Calculated properties

Task: estimate the binary-encounter-Bethe (BEB) theory on Hartree-Fock orbitals with an ωB97M-V threshold result for gaseous SbHCl (name: chlorohydridoantimony) (remark: this method missed its lab check).
Answer: peak total electron-impact ionization cross section 8.34 Å²

Q: What does B3LYP-D4/C-PCM give for the second transition state in the aqueous cleavage of the Si-O bond of Si(OH)F2-OH by HF2⁻ (3 further explicit waters, etchant at 1 mol/L, associative path; at this point: 2 H transfers)?
A: The Si-O distance (bond to the leaving group) is 1.650 Å and the magnitude of the imaginary frequency is 525 cm-1.